DFT results

r²SCAN+rVV10 run on β-Si3N4(0001) with mixed OH/NH termination (6.0 and 6.0 groups per nm², respectively), MoOF4 adsorbed, surface cell area 1.50 nm² (remark: not checked against measurements; includes a surface proton's move; the slab has a lower form) finished: molecular adsorption energy (negative if bound) = -1.18 eV
HSE06-D3(BJ)//r²SCAN+rVV10 run on amorphous SiO2 with 4.1 OH per nm², SiH4 adsorbed, 1.45 nm² cell (remark: not checked against measurements; one patch of a glass that a learned potential made; the slab has a lower form) finished: molecular adsorption energy (negative if bound) = -0.41 eV
r²SCAN+rVV10 run on bare W(110), SiH3(NSi2H6) adsorbed on a full inhibitor layer of aniline (bound by aniline → C6H6N* + ½ H2; 2.0 per nm²), less one molecule per cell,, 1.48 nm² cell (remark: not checked against measurements) finished: molecular adsorption energy (negative if bound) = -6.27 eV
r²SCAN+rVV10 run on bare Ru(0001), (cyclopentadienyl)tris(dimethylamido)hafnium adsorbed on a full inhibitor layer of methanethiol (bound by MeSH → CH3S* + ½ H2; 6.3 per nm²), less one molecule per cell,, 1.57 nm² cell (remark: not checked against measurements) finished: molecular adsorption energy (negative if bound) = -0.78 eV